{"formula": "gaseous W(vinyl)Cl5⁺", "case": "doublet, rearranged, cation of: pentachloro(vinyl)tungsten", "xc": "ωB97X-D3(BJ)", "zero-point vibrational energy [eV]": 1.366}
{"formula": "gaseous FeI(CO)⁻", "case": "triplet, anion of: carbonyliodoiron", "xc": "ωB97X-D3(BJ)", "zero-point vibrational energy [eV]": 0.233, "lowest harmonic vibrational frequency [cm⁻¹]": 71, "largest harmonic wavenumber [cm⁻¹]": 1919}
{"formula": "gaseous GeCl2(OEt)⁺", "case": "singlet, cation of: dichloro(ethoxo)germanium", "xc": "ωB97X-D3(BJ)", "zero-point vibrational energy [eV]": 2.024}
{"formula": "gaseous BMe2F", "case": "name: fluorodimethylborane", "xc": "ωB97X-D3(BJ)", "zero-point vibrational energy [eV]": 2.173}